When an O atom (bonded to 1 In and 3 Zn; 3.18 Å from the defect) at an O vacancy holding two H (charge +2; as one H on metal and a hydroxyl; the missing O was bonded to 2 In and 2 Zn; nearest metals Zn at 1.9 Å, Zn at 2.0 Å, In at 2.3 Å, In at 2.7 Å and Ga at 3.5 Å) in InGaZnO₄ (amorphous, low density, 5.24 g/cm³) is calculated with HSE06 on r2SCAN geometries (remark: such values missed their lab check; a learned potential made the glass), the ¹⁷O quadrupole coupling constant (C_Q) is 2.91 MHz.